Task: estimate the r²SCAN result for B2 Co1 (space group Pnma).
Answer: net magnetization 0.00 μB per atom